{"compound": "c-boron nitride", "system": "B_N, charge +3, spin 1/2, about C1 symmetry, nucleus: B with 3 N at 1.52 to 1.57 Å and 1 B at 1.74 Å, 1.74 Å from the atom with the most spin", "method": "r²SCAN on HSE06 geometries", "remark": "this charge is never the stable one; in a test radical the isotropic part was over 25% off the all-electron value", "isotropic component of the boron-11 hyperfine interaction [MHz]": 56.2, "¹¹B anisotropic hyperfine constant b (A∥ = a + 2b) [MHz]": 18.3}